Simulation summary

crystal; symmetry; case; functional; remark; highest zone-center phonon [cm-1]
trigonal Ti-Mo compound Ti5Mo4; P-3m1; -; DFT-PBEsol; without LO-TO splitting; 253
monoclinic W-Ta-Mo-Co compound WTaMoCo5; Cm; -; PET-OMat-S (machine-learned potential); without LO-TO splitting; 266
monoclinic stannic fluoride; C2/c; 3 GPa; PET-OMat-S+D3(BJ) (machine-learned potential); without LO-TO splitting; 517
Pd5Li2Sb; I4/mmm; -; PET-OMat-S (machine-learned potential); without LO-TO splitting; 415
C4H6I2N2Zn; Cmcm; at 1 GPa; SevenNet-0+D3(BJ) (machine-learned potential); without LO-TO splitting; 3183
tetragonal yttrium cobalt platinum silicide Y2CoPt3Si4; P-4m2; -; DFT-PBEsol; without LO-TO splitting; 411
Y4SnPTe2; P2/m; -; SevenNet-0 (machine-learned potential); without LO-TO splitting; 294
tetragonal Rb2Sc2Sb2S; I4/mmm; -; PET-MAD-S 1.6 (machine-learned potential); without LO-TO splitting; 376
monoclinic Cr-Ir compound Cr3Ir7; C2/m; -; MACE-MPA-0 (machine-learned potential); without LO-TO splitting; 216
tetragonal Mg-Pd-Au compound MgPdAu6; I4/mmm; -; EAM (force field); without LO-TO splitting; 307
cubic Mo-Pd compound MoPd12; Im-3; -; PET-OMat-S (machine-learned potential); without LO-TO splitting; 210
cubic tungsten diarsenide; Pa-3; -; PET-MAD-S 1.6 (machine-learned potential); without LO-TO splitting; 200